First-principles data

| Compound | Case | Theory | Remark | Result |
|---|---|---|---|---|
| the aqueous cleavage of the Si-N bond of Si(NHSiH3)(OH)2-NHSiH3 (a cluster model of silicon nitride) by HF with H3O⁺ | 3 further explicit waters, etchant at 1 mol/L, its parts already together, associative path | ωB97M-V/SMD//B3LYP-D4 | this method missed its lab check; no saddle was found, so a constrained structure stands in for it | electronic energy change from the separated reactants to transition state 3 (Si-N bond dissociation) -80.1 kJ/mol |
| the aqueous cleavage of the Sb-O bond of Sb(OH)2-OSb(OH)2 (a cluster model of the native oxide of a III-V compound of Sb) by HF2⁻ | 3 further explicit waters, etchant at 1 mol/L, associative path | ωB97M-V/SMD//B3LYP-D4 | this method missed its lab check; no saddle was found, so a constrained structure stands in for it | electronic energy change from the separated reactants to transition state 3 (Sb-O bond dissociation) -48.1 kJ/mol |
| the aqueous cleavage of the Si-O bond of SiH3-OSiH3 (a cluster model of hydrogen silsesquioxane) by HF with H3O⁺ | 3 further explicit waters, etchant at 1 mol/L, its parts already together, associative path | ωB97M-V/SMD//B3LYP-D4 | this method missed its lab check; no saddle was found, so a constrained structure stands in for it | electronic energy change from the separated reactants to transition state 3 (Si-O bond dissociation) -23.3 kJ/mol |
| aqueous Si-N bond scission in Si(NH2)F2-NH2 (a cluster representing silicon nitride) by HF in the presence of H3O⁺ | 3 further explicit waters, etchant at 1 mol/L, its parts already together, associative path | ωB97M-V/SMD//B3LYP-D4 | this method missed its lab check | electronic energy change from the separated reactants to the third transition state, in which a new Si–O bond is formed -160.9 kJ/mol; electronic energy change from the separate reactants to the fourth intermediate (adduct) -222.6 kJ/mol; ΔE_elec of hydrogen-transfer TS4 relative to infinitely separated reactants -203.0 kJ/mol; electronic energy of the 5th intermediate (adduct) minus the sum of the electronic energies of the isolated reactants -212.7 kJ/mol; Eel(TS5, Si–N cleavage) − Eel(separated reactants) -142.3 kJ/mol; ΔE_elec of the product complex vs. separated reactants -230.3 kJ/mol |
| H3PO4-mediated Si–N bond cleavage in the Si(NH2)3-NH2 cluster model of SiN_x in water | 3 further explicit waters, etchant at 1 mol/L, associative path | ωB97M-V/SMD//B3LYP-D4 | this method missed its lab check | electronic energy change from the separated reactants to the third transition state, in which a new Si–O bond is formed -137.6 kJ/mol; electronic energy change from the separate reactants to the fourth intermediate (adduct) -170.8 kJ/mol; ΔE_elec of TS4 (Si–N cleavage) vs. separated reactants -123.1 kJ/mol; ΔE_elec of the product complex vs. separated reactants -150.7 kJ/mol |
| Si–Sn bond oxidation in SiF3-SnH3 (SiGeSn model cluster) by aqueous HO2⁻ | 3 further explicit waters, etchant at 1 mol/L, multistep oxidation | ωB97M-V/SMD//B3LYP-D4 | this method missed its lab check; no saddle was found, so a constrained structure stands in for it | electronic energy change from the separated reactants to the third transition state, in which a new Si–O bond is formed -103.4 kJ/mol |
| oxidation of the germanium model compound GeH(GeH3)(OH)–GeH3 at its Ge–Ge bond with AcOOH in water | 3 further explicit waters, etchant at 1 mol/L, multistep oxidation | ωB97M-V/SMD//B3LYP-D4 | this method missed its lab check; probably too high, as this functional overestimates saddles with a long O-O bond | electronic energy of the third transition state relative to the separated reactants (Ge-O forms, Ge-Ge breaks and O-O breaks) 50.2 kJ/mol |